Calculated properties

rock-salt TlBr(110) surface in Fm$\bar{3}$m, 4.6 Å slab by HSE06@PBE -> EA 2.1 eV
CsCNS in Pnma, (100) surface, 7.9 Å film by PBE0@PBE -> EA 0.7 eV
monoclinic Li2ZrO3 in C2/c, (010) surface, 13.6 Å film by r²SCAN -> EA 2.2 eV
3R-MoS2 in R3m, sheet, 2 layers by PBE+D3(BJ) (remark: doubtful) -> EA 4.1 eV [observed: MoS2 (P63/mmc): electron affinity 4 eV]
β-Si$_3$N$_4$(0001) surface, 7.3 Å slab by PW91 -> EA 4.0 eV [observed: Si3N4 (amorphous): electron affinity 2.1 eV]
Ga$_2$TeSe in P3m1, atomically thin sheet, 2-layer slab by DFT-LDA -> EA 4.1 eV
MgCd$_2$Zn$_3$O$_6$, (10$\bar{1}$0)-oriented film, ~10 Å thick ({11-20} of the parent hexagonal lattice), outermost Cd replaced by Cu by GGA-PBE -> EA 5.4 eV
In$_2$AlGa$_3$Se$_4$S$_2$, atomically thin sheet by GGA-PBEsol (remark: doubtful) -> EA 3.9 eV
orthorhombic BaCl$_2$(010) surface in Pnma, 4.7 Å slab by HSE06@PBE -> EA 1.7 eV
MgZnO2 in R3m, (11-20) surface, 8.2 Å film by GGA-PBE -> EA 3.6 eV
In$_2$SeS in R3m, atomically thin sheet, 2-layer slab by optB88-vdW (remark: doubtful) -> EA 4.8 eV
Bi$_2$InSbS$_6$ in Cm, atomically thin sheet, 2-layer slab by PBE+D3(BJ) (remark: doubtful) -> EA 5.2 eV
SnPtS$_2$Se$_2$ in P2/m, atomically thin sheet, 2-layer slab by HSE06@PBE -> EA 4.6 eV
diamond (C), (111)-oriented surface, 18.5 Å layer with hydrogen surface passivation by r²SCAN -> EA 0.5 eV
Ga3AsSb2 in Imm2, (010) surface, 12.9 Å film by PBE+D3(BJ) -> EA 4.2 eV
CdPdO$_2$(110) surface in Pmna, 5.3 Å slab by r²SCAN -> EA 4.3 eV
InGaSeTe in R3m, atomically thin sheet, 2-layer slab by HSE06@PBE (remark: doubtful) -> EA 3.5 eV
Ga$_3$As$_2$Sb(100) surface in Imm2, 6.2 Å slab by GGA-PBE -> EA 4.6 eV
YCl3 in C2/m, sheet, 2 layers by DFT-LDA -> EA 3.9 eV
Hf$_2$ZrS$_6$ in C2/m, atomically thin sheet, 2-layer slab by DFT-LDA -> EA 5.6 eV
low cristobalite (SiO$_2$), (001)-oriented surface, 10.7 Å slab by RPBE -> EA 4.4 eV [observed: SiO2 (amorphous): electron affinity 0.9 eV (298 K)]
Bi$_2$BrI$_2$Cl$_3$, atomically thin sheet by MS2 (remark: doubtful) -> EA 4.2 eV
RbLaCl$_4$(11$\bar{2}$0) surface in R$\bar{3}$m, 10.2 Å slab by PBE+D3(BJ) -> EA 2.7 eV
CdCl2-type CoCl$_2$, atomically thin sheet, 4-layer slab by GGA-PBE -> EA 5.9 eV